Simulation summary

formula  case  method  remark  contribution of gallium 4p atomic orbitals to the molecular orbital holding the excess electron in the dissociated anion [%]  contribution of gallium 4s atomic orbitals to the molecular orbital holding the excess electron in the dissociated anion [%]  contribution of hydrogen 1s atomic orbitals to the molecular orbital holding the excess electron in the dissociated anion [%]  contribution of carbon 2p atomic orbitals to the molecular orbital holding the excess electron in the dissociated anion [%]  contribution of carbon 2s atomic orbitals to the molecular orbital holding the excess electron in the dissociated anion [%]  contribution from outside the free atoms' occupied shells to the added electron's orbital in the fragmented anion [%]
gaseous GaMe3(NH3)  name: amminetrimethylgallium  ωB97M-V//ωB97X-D3(BJ)  the ion is at best metastable  53  15  10  6  4  12